DFT results

binary-encounter-Bethe (BEB) theory on Hartree-Fock orbitals with an ωB97M-V threshold predicts that gaseous HfI4 (name: hafnium tetraiodide) (remark: not checked against measurements; Hartree-Fock's electronic state may differ from DFT's) has a total electron-impact ionization cross section at 10 eV of 0.289 Å², a total electron-impact ionization cross section at 12 eV of 2.08 Å², a total electron-impact ionization cross section at 15 eV of 7.16 Å², a total electron-impact ionization cross section at 20 eV of 13.7 Å², a total electron-impact ionization cross section at 30 eV of 20.5 Å² and a total electron-impact ionization cross section at 50 eV of 24.1 Å².